1. OH/NH-terminated β-Si3N4(0001) (6.0 OH/nm², 6.0 NH/nm²), etch step (*N)2(*NH)Si(OH) + HF(g) + NH3(g) → (*N)2SiF(OH)···*NH2 + NH3(g) (HF adding across the Si-N back bond (to *NH), with NH3 as the proton's relay), 1.50 nm² supercell: transition-state theory on RPBE//r2SCAN+rVV10 (remark: r2SCAN+rVV10 missed its lab check on barriers; a higher saddle may lie on the way; a lower path may exist; a proton is already shared or passed in the adsorbed state; the products lie above the transition state; the saddle covers only a later part of the step; the surface is metastable, as it has a lower form) log10 k (k in s⁻¹, reaction from the adsorbed state, 25 °C) -15.2, log10 k (k in s⁻¹, reaction from the adsorbed state, 250 °C) -3.1, log10 k (k in s⁻¹, reaction from the adsorbed state, 600 °C) 3.4
2. fluorite calcium fluoride, As in an interstitial position (As_i): r²SCAN (remark: a lower state may be missing; the spin is unsure; the guest may have taken a host atom's site) unpaired-electron count n_unp at a net charge of -3 0.0
3. PdSi (space group Pnma), MnP-type structure, axes b < a < c, in tension along [001], other stresses relaxed: r²SCAN strain energy at 1% tensile strain 0.6 meV per atom, strain energy at 2.5% tensile strain 3.8 meV per atom, strain energy at 5% tensile strain 13.6 meV per atom, strain energy at 7.5% tensile strain 28.7 meV per atom, strain energy at 10% tensile strain 48.5 meV per atom, strain energy at 12.5% tensile strain 71.2 meV per atom
4. protonolysis reaction GeClI3(g) + HI(g) → GeI4(g) + HCl(g): ωB97X-D3(BJ) entropy of activation at 298 K and 1 bar (singlet pathway, from separated reactants) -146.2 J/(mol K), zero-point energy of the singlet transition state relative to the separated reactants -1.6 kJ/mol
5. gas-phase reaction TiCl3(NHiPr) → TiCl3(NH2) + propene: ωB97M-V//PBE0-D3(BJ) (remark: not checked against measurements) reaction free energy at 500 K and 1 bar -11 kJ/mol
6. a 2-atom Sb cluster on W(110), with half a layer of O in threefold hollows (2×1), lowest form found, unreacted with the surface: r2SCAN+rVV10 (remark: this method missed its lab check) cluster binding energy per atom vs. separated adatoms on the surface (positive = bound) -0.06 eV, E_(N−1) + E_1 − E_N (adsorbed clusters and isolated adatom) -0.11 eV, average binding energy per atom of the supported cluster, free-atom reference (positive = bound) 3.38 eV
7. amorphous In-Zn-O with In:Zn = 1:2, In atom (bonded to 6 O at 2.06 to 2.22 Å), quenched structure 5, no defects: LAK on r2SCAN geometries (remark: such values missed their lab check, which had only other elements; a learned potential made the glass) nuclear quadrupole interaction constant C_Q(¹¹⁵In) -158 MHz
8. initially bare Rh(100), after adsorbing 13.9 Cl per nm², removal of one surface atom as RhCl(g), 1.15 nm² cell: rev-vdW-DF2//r2SCAN+rVV10 (remark: not checked against measurements; a rebuilt layer, which a real surface needn't reach; an upper bound; r2SCAN+rVV10's magnetism here may be an artefact) minimum removal energy over the sites sampled, any ligands coming from the surface 4.52 eV
9. reaction CoCp(CO)2(g) + 4 SiH3Cl(g) → CoSi2(s) + CpH(g) + 2 SiCl2(g) + 2 CO(g) + 11/2 H2(g): rev-vdW-DF2 (remark: this method missed its lab check, putting depositions too far uphill) ΔE_el for the reaction 2.58 eV, thermodynamic driving force as ΔG of reaction at 200 °C, each gas at 1 bar -0.99 eV, thermodynamic driving force as ΔG of reaction at 300 °C, each gas at 1 bar -1.66 eV, thermodynamic driving force as ΔG of reaction at 400 °C, each gas at 1 bar -2.33 eV
10. hydroxylated monoclinic HfO2 (-111) with terminal and bridging OH densities of 2.3 and 2.3 nm⁻² respectively, reaction O-AlEt2* + H2O → O-AlEt(OH)* + C2H6 (co-reactant's ligand exchange; following O-H* + AlEt3 → O-AlEt2* + C2H6; the grafted Al is bonded to one O and one OH of the surface), 1.31 nm² surface cell: r2SCAN+rVV10 vacuum-aligned highest occupied eigenvalue of the initial slab -5.92 eV, lowest unoccupied orbital energy of the unreacted slab on the vacuum scale -2.15 eV, change in outward dipole moment per cell from the initial surface to the transition state 0.21 e Å
11. amorphous In-Ga-O with In:Ga = 1:5, O atom (neighbours Ga at 1.89 Å (which has 4 O), Ga at 1.90 Å (4 O), Ga at 2.02 Å (4 O); 1.98 Å from the defect) at an O vacancy (charge 0; the missing O was bonded to 3 Ga; nearest metals Ga at 1.5 Å, Ga at 1.7 Å, Ga at 1.9 Å, Ga at 3.6 Å and Ga at 3.6 Å), 1 eV broadening applied, energy calibrant: measured ZnO peak: r2SCAN with half a core hole (remark: such values missed their lab check; a learned potential made the glass) energy position of peak 5 of 5 in the O K-edge X-ray absorption near-edge structure 541.6 eV
12. second intermediate in the aqueous cleavage of the Si-N bond of the SiCN model cluster Si(CH3)(NH2)2-NHSiH3 by H3PO4 in the presence of H3O⁺, 3 further explicit waters, etchant at 1 mol/L, its parts already together, associative path; at this point: adduct: ωB97M-V/SMD//B3LYP-D4 WBI of the Si–N bond to the leaving group 0.46, intrinsic atomic orbital (IAO) charge on the Si center 1.68 e, leaving-nitrogen IAO charge -0.94 e, Wiberg bond index (WBI) for the new Si-O bond 0.71
13. H-Ge(111) surface with each top Ge atom singly terminated, etch step (*Ge)SiH(OH)2 + HF(g) → *GeH + SiHF(OH)2(g) (HF breaking the last Si-Ge back bond), 1.25 nm² supercell: HSE06-D3(BJ)//r2SCAN+rVV10 (remark: its k-points omit Γ, so the gap may be too wide) calculated initial thin-slab band gap including surface states 1.82 eV, pre-reaction highest occupied energy level of the slab with respect to vacuum -5.21 eV, slab conduction band minimum (CBM) including surface states, relative to vacuum, before reaction -3.40 eV, calculated energy gap E_g of the thin slab with its surface states at the transition state 1.82 eV, calculated electronic band gap of the thin slab model at the end of the step, including surface states, with any evolved gas removed 1.82 eV, E_HOMO − E_vac of the slab (after the step, any gaseous product desorbed) -4.88 eV
14. amorphous-phase Na2Si2O5, reaction Si-O + HF → Si-F + H-O of one molecule with one Si-O bond, at one 1.57 Å bond between the attacked Si (bonded to 4 O) and the leaving O (bonded to 1 Si and 3 Na, at 94°, 99° and 127° to the bond), selected for its low transition state: r2SCAN+rVV10 (remark: barely checked against measurements; a learned potential made the glass; other bonds change too; probably about 0.2 eV too low, to judge by coupled cluster on molecules; the search is unsure in glasses with a metal; includes the molecule's move from another atom, where it may react more easily; the attacked bond doesn't fully break; a higher saddle may lie on the way) barrier to reaction from the molecule's energetically most favourable state beside the bond 0.07 eV
15. FeCl2(10-14) facet, reaction Fe(py)* + pyridine(g) → Fe(py)2* (py = pyridine) at a top Fe atom (originally bonded to 5 Cl), surface unit cell of 1.50 nm²: HSE06-D3(BJ)//r2SCAN+rVV10 (remark: not checked against measurements) reaction energy of the ligand's uptake -0.42 eV
16. cubic yttria (space group No. 206), F-for-O substitution complexed with a Hf-for-Y substitution (FO–HfY), ground-state configuration in each charge state: HSE (remark: the pair may not be bound; not checked against measurements) defect relaxation volume in charge state +2 at E_F = E_VBM -4.8 Å^3, defect relaxation volume in charge state +2 at E_F = E_CBM 4.5 Å^3, minimum dE_f/dε over defect orientations for biaxial tensile strain in the (001) plane, q = +2, E_F at the VBM 35 meV/%, max. slope of formation energy vs. (001) biaxial tensile strain across orientational variants of the defect, q = +2, E_F = VBM 55 meV/%, rate of change of the formation energy with uniaxial-stress tensile strain along [110], q = +2, Fermi energy at the valence band edge, lowest value over orientations 7 meV/%, maximum strain derivative of the defect formation energy over orientations, uniaxial tension along [110], charge state +2, Fermi level at the VBM 22 meV/%
17. HF-mediated Si-Si bond rupture of SiH(NH2)2-SiH3 in aqueous solution, a cluster model of SRN (silicon-rich nitride), 3 additional explicit water molecules, 1 M etchant, associative mechanism: DLPNO-CCSD(T)/CBS//B3LYP-D4 plus ωB97M-V/SMD solvation (remark: this method missed its lab check; probably overstates the barrier, as another protonated group would leave first) overall free-energy barrier ΔG‡ (25 °C, largest climb from the reactants or any earlier minimum) 66.7 kJ/mol, log10 of the per-bond transition state theory rate in s⁻¹ at 25 °C in 1 M etchant 1.1
18. the reaction SiH3CH3* → CH3* + SiH3* on Si-terminated IrSi(011) (axes b < a < c) precovered with 5.1 F per nm², 1.57 nm² cell: rev-vdW-DF2 (remark: this method missed its lab check on clean surfaces' barriers; the barrier may be too high, as the path starts above the reactants' lowest state; the surface itself rearranges; the layer rearranges into a higher form than its reference, and a lower one may exist) reverse barrier height, E_b,rev, from products at infinite separation on the surface 3.74 eV, E_a,app (from the gas-phase reactant) 2.30 eV
19. TaN (tantalum nitride) (space group No. 189), vacancy-mediated migration of Os, Ta-site substitutional–vacancy pair, vacancy also on the Ta site: RPBE on r2SCAN geometries (remark: not checked against measurements; may not be converged with the cell's size) solute–vacancy binding energy (positive = attractive) 0.26 eV
20. amorphous In-Ga-Zn oxide (In:Ga:Zn = 5:1:3), O atom (bonded to 2 In and 2 Zn; 3.48 Å from the defect) at interstitial H (charge -1; as a hydroxyl; nearest metals Zn at 2.3 Å, In at 2.6 Å, Ga at 2.8 Å, In at 2.9 Å and Zn at 3.0 Å): HSE06 on r2SCAN geometries (remark: such values missed their lab check; a learned potential made the glass; it may ionize in a larger cell; metals trap two of the electrons, and in HSE06 such forms are almost never as stable as charge +1) C_Q (e²qQ/h) of ¹⁷O 4.17 MHz
21. wurtzite aluminum nitride (space group No. 186), Li-for-Al substitution complexed with a vacant N site (LiAl–VN), charge 0, spin 1/2, about Cs symmetry, nucleus: Al with 4 N at 1.86 to 1.91 Å, 3.0 Å from the atom with the most spin, mean of 2 alike: HSE ²⁷Al quadrupolar coupling constant -3.31 MHz, EFG asymmetry (V_xx − V_yy)/V_zz 0.82, integrated spin magnetization in the atom's Voronoi volume 0.004 electrons, site-projected net spin of s character (PAW sphere) 0.001 electrons, p-orbital spin population in the atom's PAW sphere 0.002 electrons, d-orbital spin population in the atom's PAW sphere 0.001 electrons
22. bare ruthenium (0001) substrate, band of the antisymmetric Mo-O stretch of O bonded to Mo and Ru (one mode per cell) at the reacting site before the step MoO2Cl* → MoO2* + Cl* (earlier: MoO2Cl2 dissociates at its bond to Cl), 1.0 nm² supercell: rev-vdW-DF2 avg. bond length (stretching bonds) 1.789 angstrom
23. diamond (carbon), S-vacancy complex (SC–VC), in the energetically most favorable arrangement on its migration route: GGA-PBEsol (remark: the same calculation in r2SCAN missed its lab check) lowest principal elastic dipole moment at charge 0 (positive sign: defect expands the lattice) -26.9 eV, intermediate eigenvalue of the elastic dipole tensor in charge state 0 (positive for lattice expansion) 18.7 eV, largest principal value of the elastic dipole tensor in charge state 0 (positive for lattice expansion) 18.7 eV
24. amorphous In-Zn-O with In:Zn = 2:1, In atom (with a share of the trapped electrons; neighbours O at 2.10, 2.15 and 2.17 Å; nearest metal In at 2.78 Å; 1.88 Å from the defect) at an O vacancy holding one H (charge -1; as H on metal; the missing O was bonded to 3 In; nearest metals In at 1.7 Å, In at 1.9 Å, In at 2.2 Å, In at 3.3 Å and In at 3.7 Å): LAK ΔSCF on r2SCAN geometries (remark: not checked against measurements; a learned potential made the glass; it may ionize in a larger cell; metals trap two of the electrons, and in HSE06 such forms are almost never as stable as charge +1; without the cell's charged background, about 0.2 eV higher per unit of positive charge) In 3d core-level shift (CLS) from the mean In binding energy in the pristine film -0.24 eV